Calculated properties

At the DFT (PBEsol) level, Ir(111)-supported Ru3 cluster (unreacted with the surface) (remark: the same calculation in r2SCAN+rVV10 missed its lab check; its magnetic state differs between methods) shows an energy of the heaped or upright form less the flat-lying form of 2.11 eV.
At the DD-r2SCAN level, Ir on Al's site in α-Al2O3 (R-3c) (in its lowest form at each charge) (remark: not checked against measurements) shows a relaxation volume (charge +2, Fermi level at the valence band top) of 7.8 Å³ and a relaxation volume (charge +2, Fermi level at the conduction band bottom) of 23.9 Å³.
At the PBEsol + Boltzmann transport with a constant mean free path level, Ba4Bi3 (I-43d) (r2SCAN structure) (remark: not checked against measurements; without dispersion, so weakly bound layers or chains may lie too far apart) shows a transverse orbital magnetoresistance Δρ/ρ (averaged over three axes, with field times mean free path at 100 T nm) of 1.6 %, a transverse orbital magnetoresistance Δρ/ρ (averaged over three axes, with field times mean free path at 1000 T nm) of 30 %, a longitudinal orbital magnetoresistance Δρ/ρ (averaged over three axes, with field times mean free path at 100 T nm) of 0.80 % and a longitudinal orbital magnetoresistance Δρ/ρ (averaged over three axes, with field times mean free path at 1000 T nm) of 9.4 %.
According to rev-vdW-DF2, splitting of CoH(PF₃)₃* into CoH(PF₃)₂* + PF₃* on the mixed cobalt/silicon-terminated CoSi(100) surface (remark: this method missed its lab check) has an activation barrier from the adsorbed reactant of 0.33 eV.
At the HISS level, oxygen vacancy near the a-Al₂O₃/a-InGaZnO₄ interface (0.2 Å into the amorphous InGaZnO4 from interface 1, at a site bonded to 1 Al + 1 Ga + 1 Zn) (remark: one site in one model; the glass itself may hold the carrier; a lower structure may be missing; the same calculation in HSE06 missed its lab check) shows a transition level above valence band of amorphous InGaZnO4 (+2/0) of 3.33 eV.
At the r2SCAN+rVV10 level, a shorted capacitor of wurtzite AlN (0001) between Ir(111) electrodes (8 cation planes thick, fcc Ir strained to fit the film, abrupt single-domain model, at the interface that the polarization points toward) (remark: not checked against measurements) shows an areal density of contacts from the film's Al to the electrode's Ir of 28.0 per nm², a shortest length of contacts from the film's Al to the electrode's Ir of 2.52 Å and a mean length of contacts from the film's Al to the electrode's Ir of 2.82 Å.
At the r2SCAN+rVV10//rev-vdW-DF2 level, O₂* dissociation to 2 O* on Rh(111) pre-covered with 6.0 O atoms/nm² (1.01 nm² cell) (remark: not checked against measurements; the slab's lower magnetic state isn't used) shows a reaction energy (each species adsorbed separately) of -2.17 eV.
According to PBE0-D3(BJ)//ωB97X-D3(BJ), the gas-phase dissociative electron attachment e⁻ + SnCl2(NMe2)2 → SnCl(NMe2)2⁻ + Cl (remark: not checked against measurements) has a thermochemical threshold energy at 0 K of 0.99 eV.
At the ωB97X-D3(BJ) level, the product complex of the gas-phase protolysis Mo(CH2CHCH2)Cp(CO)2 + HI → MoCpI(CO)2 + CH3CHCH2 (singlet) shows a Mo-C distance (bond that the reaction breaks) of 2.28 Å, a Mo-C Mayer bond order (bond that the reaction breaks) of 1.25, a H-I distance (bond that the reaction breaks) of 5.04 Å, a H-I Mayer bond order (bond that the reaction breaks) of 0.00, a Mo-I distance (bond that the reaction forms) of 2.81 Å and a Mo-I Mayer bond order (bond that the reaction forms) of 0.91.
According to rev-vdW-DF2, the surface reaction CH₃OH_ads → CH₃O_ads + H_ads on single-crystal Ru(10-11) (remark: not checked against measurements) has a reaction energy (each species adsorbed separately) of -0.95 eV.
At the r2SCAN ΔSCF on r2SCAN+rVV10 geometries level, a B atom (bonded to 3 F, and to O of the surface) of intact adsorbed BF3 on silicon (100) surface (2×1) whose dimers each carry one hydrogen atom and one OH group, with all the groups on the same side of the row (coverage 0.85 per nm²) (remark: its lab check passed, but had no case like this) shows a core-level B 1s binding energy (from the vacuum level of the adsorbate-free surface, calibrated to one measured line) of 199.08 eV.
At the scalar-relativistic r2SCAN level, the isolated neutral Ar–Cu diatomic system (lowest electronic state found, spin-unrestricted) shows an expectation value of S² (0.5 Å apart) of 0.76, an expectation value of S² (0.6 Å apart) of 0.76, an expectation value of S² (0.7 Å apart) of 0.75, an expectation value of S² (0.8 Å apart) of 0.75, an expectation value of S² (0.9 Å apart) of 0.75 and an expectation value of S² (1 Å apart) of 0.75.
According to RPBE//rev-vdW-DF2, adsorbed SiC on the Ni-terminated (100) surface of δ-Ni₂Si (axis convention b < a < c) (remark: the same calculation in rev-vdW-DF2 missed its lab check; the surface itself rearranges) has a formation energy (against CH4(g), SiH4(g) and H2(g)) of 2.45 eV.
According to r2SCAN+rVV10, the reaction Ru(chd)(CO)3 → RuC9H8O3(NH2)* (in which the surface's Si-N bond parts, with what it took from the surface in brackets; Ru(chd)(CO)3 = tricarbonyl(1,3-cyclohexadiene)ruthenium) on amorphous Si₃N₄ with 4.3×10¹⁴ cm⁻² NH₂ and 4.3×10¹⁴ cm⁻² NH (1.16 nm² cell) (remark: its edge-sharing tetrahedra may be unusually reactive; one patch of a glass that a learned potential made; the slab has a lower form) has a length of the new O-Si bond in the product of 1.67 Å and a length of the new C-N bond in the product of 1.33 Å.
According to rev-vdW-DF2, the reaction C2* → 2 C* on Co(0001) has a C-C distance in the transition state (breaking bond) of 1.90 Å, a magnitude of the transition state's imaginary frequency (rigid slab) of 464 cm-1, a net Bader charge on the adsorbate in the transition state of -1.05 e and a zero-point correction to the forward barrier of -0.06 eV.
According to r2SCAN+rVV10, the reaction [C2H3O2]* + HfCl4 → Cl* + [C2H3O2]HfCl3 at a full inhibitor layer of acetic acid (bound by AcOH + OH* → C2H3O2* + H2O; 3.4 per nm²) on amorphous SiO₂ with 4.1×10¹⁴ OH/cm² (1.45 nm² cell) (remark: an unconfirmed saddle; one patch of a glass that a learned potential made; the slab has a lower form) has a reacting Hf-O distance at the transition state of 2.50 Å, a reacting Cl-Si distance at the transition state of 2.76 Å, a reacting Hf-Cl distance at the transition state of 2.45 Å and a reacting O-Si distance at the transition state of 1.94 Å.
At the ωB97M-V//ωB97X-D3(BJ) level, the gas-phase dissociation GeCl2(thf)⁺ → GeCl2 + THF⁺ (thf: tetrahydrofuran) (remark: not checked against measurements) shows a dissociation energy at 0 K of 1.59 eV.
According to harmonic transition-state theory on r2SCAN+rVV10//rev-vdW-DF2, the reaction N2H4* → 2 NH2* on Mo(110) precovered with 1.7 PhEt per nm² (1.75 nm² cell, PhEt: ethylbenzene) (remark: the same calculation in rev-vdW-DF2 missed its lab check on clean surfaces' barriers; the search may have missed a lower arrangement of the layer; any barrier to entering the layer is left out) has a log10 of the reaction probability per collision from the gas (300 °C, if the layer doesn't block it) of 0.0.
At the CCSD(T)//ωB97X-D3(BJ) level, the dissociative attachment of a free electron to InFI₂ (gas phase, products InI₂⁻ and F) (remark: not checked against measurements) shows a thermochemical threshold energy at 0 K of 1.19 eV.
At the RPBE on r2SCAN geometries level, a neutral Mo monovacancy in orthorhombic C1 Mo2 (Pbcn, #60) (remark: not checked against measurements) shows a formation energy (against bulk Mo) of 2.46 eV.
According to ωB97M-V/SMD//B3LYP-D4, the second transition state in the aqueous cleavage of the Si-O bond of Si(CH3)-O at a corner of the cage Si4O6, whose other corners bear H (a cluster model of a low-k organosilicate) by F⁻ (3 further explicit waters, etchant at 1 mol/L, associative path; at this point: Si-O breaks) has a Si-O Wiberg bond order (bond to the leaving group) of 0.26, an intrinsic atomic orbital charge on the central Si of 1.81 e and an intrinsic atomic orbital charge on the leaving O of -1.05 e.
According to harmonic transition-state theory on RPBE//rev-vdW-DF2, the reaction SiH* → H* + Si* on Si-terminated C54-TiSi2(111) (remark: the surface itself rearranges) has a log10 of the backward rate constant in s⁻¹ (300 °C, per site at unit coverages) of 9.9.
At the r2SCAN+rVV10 level, GaN with dual cation substitution by Zn (16.7%) and Ti (16.7%) in the layered-hexagonal (h-BN-type) phase, layers held planar (stress-free, one quasi-random Ga32Zn8Ti8N48 cell) shows a volume per cation site of 22.33 Å³ and a c/a ratio of 1.377.
At the ωB97M-V/C-PCM//B3LYP-D4 level, the aqueous cleavage of the Si-N bond of Si(NH2)3-NHSi(NH2)3 (a cluster model of silicon nitride) by OH⁻ (3 further explicit waters, etchant at 1 mol/L, associative path) (remark: this method missed its lab check; the change with temperature is unreliable; ωB97M-V's Si-N barriers are far below those from measured etch rates) shows a log10 of the Eyring rate per bond in s⁻¹ (80 °C, 1 mol/L of etchant) of -1.9.